Computed values

LaZnSn in No. 194, Hf_La center (site 1 of 2), 1 in 12 / r²SCAN / density of states within about 0.4 eV of the Fermi energy 0.301 states/eV per atom
CrNiP in Pnma, (001) surface, 6.7 Å film / optPBE-vdW (remark: not the ground state) / density of states within about 0.2 eV of the Fermi energy 0.830 states/eV per atom / spin polarisation near the Fermi level 16.42 % / largest local magnetic moment (spin contribution) 2.851 Bohr magnetons